First-principles data

[optB88-vdW//rev-vdW-DF2] cyclo[C(CHC)CCCHCH]* → cyclo[CCCCHCH]* + CHC* on the Ru(10-15) surface (remark: not checked against measurements): reaction energy at infinite separation of the adsorbed species = 0.14 eV
[r2SCAN+rVV10] NiSi(010) (clean surface, Pnma indexing, b = shortest axis), surface Ni atom (bonded to 5 Si, and to C of the adsorbate; 0.2 Å above the adsorbate-free surface's top heavy atom) beside reacted Mo(CO)6 (split into C5MoO5 (on Ni and Si) and CO (on Ni)), θ = 0.89 nm⁻² (remark: the thin slab distorts; the surface is metastable, as it has a lower form; other products may be lower): shortest Ni–Si bond = 2.35 Å, longest Ni–Si bond = 2.61 Å, bond length between surface Ni and adsorbate C = 1.78 Å
[r2SCAN+rVV10] adsorbed Ir cluster of 5 atoms on alpha-cristobalite SiO2 (101) having 4.9 NH2 sites per nm², lowest-energy non-flat-lying structure (remark: may include a change of the surface itself; the surface is metastable, as it has a lower form): shortest Ir-Ir internuclear distance in the cluster = 2.41 Å, closest contact with a surface N atom = 2.15 Å, net atomic charge summed over the cluster, Bader method = -0.31 e, Hirshfeld net spin population N↑ − N↓ of the cluster = 4.8 μB, cluster–support adhesion energy, E_adh (gas-phase cluster fixed in the adsorbed geometry as reference, positive for binding) = 3.82 eV
[PBE0-D3(BJ)/SMD//B3LYP-D4] combined attack of HF and H3O⁺ on a Si(OSiH3)(OH)2-OH cluster representing SiO2 with Si–O bond rupture in aqueous medium, with 3 extra water molecules treated explicitly, 1 mol L⁻¹ preassembled etchant, via an associative pathway (remark: this method missed its lab check): Gibbs free energy of association of the separated reactants into the reactant complex at 25 °C = 23.0 kJ/mol, Gibbs activation energy ΔG‡ of TS1 measured from the separate reactants (3 H transfers with formation of the Si-F bond, 25 °C) = 67.8 kJ/mol, Gibbs free energy of the intermediate (adduct) relative to the separated reactants at 25 °C = 22.2 kJ/mol, ΔG_TS2 relative to the free reactants (Si-O breaking, T = 25 °C) = 31.9 kJ/mol, Gibbs free energy of the product complex relative to the separated reactants at 25 °C = -9.1 kJ/mol
[PBE0-D3(BJ)//ωB97X-D3(BJ)] the gas-phase dissociative ionization e⁻ + AlCl2Br → AlCl2 + Br⁺ + 2 e⁻ (remark: not checked against measurements): 0 K thermochemical threshold energy = 15.89 eV
[r2SCAN+rVV10 on r2SCAN geometries] bare m-HfO2(-111) surface, one impact of a neutral 50 eV Ar atom, incident along the normal, aimed at a point 0.1 Å from the highest atom, which is O, on a line that passes 0.10 Å from O at the top and 1.82 Å from Hf 0.9 Å below the top, slab at 0 K, at the moment of the greatest force on the projectile (remark: not checked against measurements; one trajectory, not a mean): E_pot relative to the resting slab plus the isolated projectile = 23.03 eV
[B3LYP-D4/C-PCM with 12 explicit outer waters] [TaO(C4H5O4)(OH)2(H2O)2](aq), octahedral, singlet, ligand bound by 1 carboxyl O, protonated at carboxyl O; ligand, in any protonation state: succinate: average Ta–O(carboxyl) bond length = 2.086 Å, average Ta–O distance to the oxo ligands = 1.785 Å, mean tantalum–oxygen distance for coordinated OH⁻ = 1.934 Å, average Ta–OH₂ bond length = 2.286 Å, number of hydrogen bonds accepted from the solute by outer-shell water molecules = 5, number of H-bonds accepted by the solute from the outer waters = 5
[r2SCAN] Sc at the Σ5 (210)[001] symmetric tilt grain boundary in fcc Rh, substituting for Rh, 6.19 solute atoms per nm²: smallest distance between an scandium atom and any rhodium atom = 2.82 Å, Q_Bader of solute Sc = 1.65 e, additional expansion perpendicular to the boundary plane vs. the clean boundary = 0.28 Å
[ωB97X-D3(BJ)] the transition state of the gas-phase oxidative addition Pt(CH3)2(cod) + H2 → PtH2(CH3)2(cod), singlet path; cod: 1,5-cyclooctadiene: interatomic distance of the H–H bond undergoing cleavage = 1.10 Å, Mayer bond order of the breaking H-H bond = 0.43, Pt-H distance (shorter forming bond) = 1.65 Å, Pt-H Mayer bond order (shorter forming bond) = 0.54, Pt-H distance (longer forming bond) = 1.67 Å, Pt-H Mayer bond order (longer forming bond) = 0.48
[HSE06 on r2SCAN geometries] amorphous InGaO_x (In/Ga = 1/1), O atom (bonded to 3 In; 3.51 Å from the defect) at an O vacancy (charge 0; the missing O was bonded to 3 In; nearest metals In at 1.7 Å, In at 1.9 Å, In at 2.6 Å, Ga at 3.4 Å and Ga at 3.5 Å) (remark: such values missed their lab check; a learned potential made the glass): electric quadrupole coupling constant C_Q of the O-17 nucleus = 4.54 MHz
[HSE06] 4H-SiC, vanadium dopant on a Si site, at a cubic (k) Si lattice site, total spin moment 0 μB in the +1 charge state and 1 μB in the 0 charge state (remark: from an extrapolated curve; such barriers missed their lab check, and real ones can be far lower): classical barrier for electron capture at charge state +1 (configuration-coordinate diagram) = 2.11 eV
[r2SCAN] β-Ga2O3 (No. 12), C dopant on an O site (CO), oxygen site having 3 gallium neighbours, mean distance 1.87 Å, excess of spin-up over spin-down worth 1 μB at charge +5 and 0 μB at charge +4 (remark: it has rearranged away from the named sites; the same atoms are lower as another defect; an unsure charge correction; one vibration describes it poorly; one charge would lose its carrier to a band; such barriers missed their lab check, and real ones can be far lower): classical barrier for electron capture at charge state +5 (configuration-coordinate diagram) = 1.04 eV
[rev-vdW-DF2] MoCl adsorbed on Mo(110) already carrying 7.1 Cl adatoms per square nanometre, periodic surface cell of 1.12 square nanometres: sum of net atomic Bader charges over the adsorbate = -0.10 e, Δφ on adsorption = 0.55 eV, upper end of the adsorbate's harmonic vibrational spectrum = 378 1/cm
[LC-ωPBE-D3(BJ)/SMD//B3LYP-D4] the aqueous cleavage of the Si-O bond of SiF2-O in the ring SiF2O(SiH2O)2 (a cluster model of strained SiO2) by HF, 3 further explicit waters, etchant at 1 mol/L, associative path (remark: this method missed its lab check): Gibbs free energy barrier at 25 °C (largest rise from the reactants or any preceding minimum) = 42.8 kJ/mol, log10(k_Eyring/s⁻¹) per bond at 25 °C with 1 mol/L etchant = 5.3
[r2SCAN+rVV10//rev-vdW-DF2] the reaction SiHCH3* → CH3* + SiH* on Ru/Si-terminated CsCl-type RuSi(110) (remark: the same calculation in rev-vdW-DF2 missed its lab check): activation energy (Ea) relative to the adsorbed reactant state = 1.26 eV
[r2SCAN+rVV10] HNMe2 adsorbed on bare NiAl(110), coverage 1.08 per nm², intact: shortest N(adsorbate)-Al(surface) bond length = 2.11 Å, largest change in carbon-nitrogen bond length on adsorption = 0.024 Å, largest change in carbon-hydrogen bond length on adsorption = -0.010 Å, largest change in nitrogen-hydrogen bond length on adsorption = 0.010 Å